DFT results

DFT (r2SCAN) gives an In atom (bonded to 5 O; 3.80 Å from the defect) at interstitial H (charge -1; as H on metal; nearest metals Zn at 1.8 Å, In at 2.0 Å, In at 3.3 Å, In at 3.3 Å and In at 3.4 Å) in amorphous oxide of In and Zn in the atomic ratio 5:1 (remark: not checked against measurements; a learned potential made the glass; usually not the lowest form at this charge; without the cell's charged background, about 0.2 eV higher per unit of positive charge; with the core hole its sign may differ) an initial-state In 1s core-level binding energy shift relative to the In average in the defect-free film of 0.04 eV and an initial-state ΔBE(In 1s) vs. the same atom without the defect of -0.04 eV.